Calculated properties

formula, symmetry, case, theory, remark, result
orthorhombic Sn3SiO8, #71, -, PBEsol+D3(BJ), -, electron effective mass 0.22 m_0
rhombohedral ScCuTe2, #160, -, GGA-PBEsol, -, formation enthalpy -0.76 eV per atom
RbCsIn2Se4, P-6m2, on the lattice of RbCsSc2Se4, r²SCAN, -, ε(0) 12.5
trigonal MgCd4Hg3S8, #156, -, GGA-PBEsol, -, direction-averaged hole mass mh (harmonic mean) 0.232 m_0; modulus of rigidity (Hill average) 16.64 GPa; VRH Young's modulus 45.72 GPa; elastic tensor component C11 84.26 GPa; elastic tensor component C12 52.26 GPa
rhombohedral Sr2NiCu, #160, lattice fixed to that of Sr2AuCu, GGA-PBEsol, doubtful, Fermi velocity averaged over the Fermi surface 3.645 10⁵ m/s; c-axis Drude plasma frequency 3.399 eV; c-axis resistivity scaling figure of merit (ρ0λ) 22.38 10⁻¹⁶ Ω m²
monoclinic ZrSe2Br2, #12, -, HSE06+D3, -, theoretical lowest direct band-gap energy E_dir 2.089 eV
tetragonal BaMgZrSe4, #125, (001) in-plane biaxial strain of +0.8%, PET-OMat-S (machine-learned potential), -, strain-induced change in total energy 0.605 meV atom⁻¹; mean biaxial stress (tension positive) 0.359 GPa
tetragonal MgZnRh2N2, #123, -, WC, -, formation enthalpy -0.26 eV per atom